| crystal | system | theory | remark | result |
|---|---|---|---|---|
| gas-phase S atom loss from BiS⁺ to form Bi⁺ | - | ωB97M-V//ωB97X-D3(BJ) | not checked against measurements; an atom's spin-orbit lowering may be too small | dissociation energy at 0 K 2.67 eV |
| W(001)/orthorhombic Hf₀.₅Zr₀.₅O₂/W(001) stack with 6.0 extra O atoms per nm² | Zr atom (bonded to 7 O at 2.08 to 2.25 Å and 1 H at 2.38 Å; bonded to the added H; 2.7 Å into the orthorhombic Hf0.5Zr0.5O2 from the electrode's outer plane that the polarization points towards) at interstitial H (0.4 Å outside the electrode's outer plane that the polarization points towards) in a stack | r2SCAN ΔSCF | atoms' shifts narrowly missed their lab check; one small model of the interface; the stack has a lower, rebuilt form; a final state screened by an electron from the metal, up to 1 eV under the poorly screened one; the oxide's binding energies are probably too high | Zr 3d core-level shift relative to the free ZrF₄ molecule (solid BE from E_F, molecular BE from E_vac) -9.32 eV |
| gas-phase ion-pair formation e⁻ + FeCpCl(CO) → FeCp(CO)⁺ + Cl⁻ + e⁻ | - | PBE0-D3(BJ)//ωB97X-D3(BJ) | not checked against measurements; a ground state's spin is unsure | thermodynamic threshold (T = 0 K) 6.80 eV |
| amorphous ternary oxide containing indium and zinc in a mole ratio of 1 to 2 | O atom (bonded to 2 In and 2 Zn at 1.96 to 2.46 Å), pristine structure from quench run 2 | r2SCAN with semicore states | such values missed their lab check; a learned potential made the glass | ¹⁷O NMR quadrupolar coupling parameter C_Q 3.44 MHz |